| compound | space group | theory | result |
|---|---|---|---|
| Na3Er2BiS6 | C2/m | DFT-r2SCAN | formation energy -1.73 eV per atom |
| CaPd4In3 | P4/mmm | DFT-r2SCAN | quadrupole coupling size (Pd) 31.6 MHz; highest NQR line (Pd) 8.90 MHz |
| NiMnTeS | R3m | r2SCAN+rVV10 | nearest neighbours (Ni–S) 2.21 Å; nearest neighbours (Mn–S) 2.42 Å; nearest neighbours (Ni–Te) 2.47 Å |
| K2ZrSe3 | Cmcm | DFT-HSE06 | calculated band gap 1.95 eV |